Simulation summary

* TiSiO4 (P2): MACE-MPA-0+D3(BJ) (machine-learned potential) volume per atom 16.7 A^3/atom
* B2 RhAl (Pm$\bar{3}$m, no. 221): PBEsol bulk modulus K 213 GPa